Ag (silver) (Fm-3m, #225), (111) face, 16.8 Å thick by LDA => DOS near E_F (about ±0.2 eV) 0.289 states/eV per atom
(010) PdNiGe2 surface (Pmc21, #26), 18.0 Å thick by optB88-vdW => DOS near E_F (about ±0.2 eV) 0.403 states/eV per atom
(110) beta-LiPb surface (Pm-3m, #221), 9.9 Å thick by r2SCAN+D3(BJ) => DOS near E_F (about ±0.2 eV) 0.436 states/eV per atom
AuBe (P213) by PBE => DOS near E_F (about ±0.2 eV) 0.223 states/eV per atom
(001) AlCu surface (C2/m, #12), 21.6 Å thick by LDA => DOS near E_F (about ±0.2 eV) 0.305 states/eV per atom
PdNi (R-3m) by PBE => DOS near E_F (about ±0.2 eV) 1.559 states/eV per atom, average Fermi velocity 2.623 10⁵ m/s, spin polarisation in the vicinity of the Fermi level -68.73 %, max. atomic spin moment m_s 0.843 μB
(001) AuIn2Sb2 surface (P2/c, #13), 8.6 Å thick by PBEsol => DOS near E_F (about ±0.2 eV) 0.382 states/eV per atom
(010) ordered Ga0.5Al0.5Sb surface (Cm, #8), 11.2 Å thick by r2SCAN => DOS near E_F (about ±0.2 eV) 0.260 states/eV per atom
InTe (indium monotelluride), (001) surface slab, around 9 angstroms thick, outermost indium swapped out for gallium by r2SCAN => DOS near E_F (about ±0.2 eV) 0.432 states/eV per atom
hexagonal Pd2Ge (P-62m) by PBE => DOS near E_F (about ±0.2 eV) 0.217 states/eV per atom
Au4Ag, (001) surface slab, approximately 7 Å thick, {110} in cubic notation, with platinum replacing the outermost gold by PBE => DOS near E_F (about ±0.2 eV) 0.673 states/eV per atom
(110) beta-NiMn surface, 8.3 Å thick by PBEsol => DOS near E_F (about ±0.2 eV) 0.628 states/eV per atom, spin polarisation in the vicinity of the Fermi level -28.41 %, max. atomic spin moment m_s 3.635 μB
SnSb (tin antimonide), (100) surface slab, film thickness ~15 Å by WC (remark: doubtful: the average over energy may be far from the value at the Fermi level itself, and can even change the other way) => DOS near E_F (about ±0.2 eV) 0.500 states/eV per atom
(010) TiNbO4 surface (Cmmm, #65), 6.7 Å thick by LDA => DOS near E_F (about ±0.2 eV) 0.666 states/eV per atom
(100) NbWCr2N2 surface (P4/nmm, #129), 6.0 Å thick by r2SCAN (remark: doubtful) => DOS near E_F (about ±0.2 eV) 0.595 states/eV per atom
Nb2AsP (Imm2), (010) surface, 8.4 Å film by LDA => DOS near E_F (about ±0.2 eV) 0.710 states/eV per atom
(10-10) CoNiSi4 surface (R-3m, #166), 5.4 Å thick by PBEsol => DOS near E_F (about ±0.2 eV) 0.462 states/eV per atom
(111) L12 Ni3Fe surface, 8.1 Å thick by PBE => DOS near E_F (about ±0.2 eV) 0.826 states/eV per atom, spin polarisation in the vicinity of the Fermi level -66.53 %, max. atomic spin moment m_s 2.916 μB
(100) MnP-type nickel germanide surface, 7.9 Å thick by PBEsol+SOC => DOS near E_F (about ±0.2 eV) 0.536 states/eV per atom
Ru (Fm-3m), (111) surface, 19.8 Å film by PBE => DOS near E_F (about ±0.2 eV) 1.247 states/eV per atom
TiTa3NbC5 (Imm2, #44) by PBE => DOS near E_F (about ±0.2 eV) 0.311 states/eV per atom
(010) marcasite-type copper diselenide surface, 15.6 Å thick by PBE => DOS near E_F (about ±0.2 eV) 0.560 states/eV per atom
TaPtAs2Br2 (Pm), sheet, 2 layers by LDA => DOS near E_F (about ±0.2 eV) 0.510 states/eV per atom
V2RhCoGe2 (Pmn21), (100) surface, 3.7 Å film by r2SCAN => DOS near E_F (about ±0.2 eV) 1.039 states/eV per atom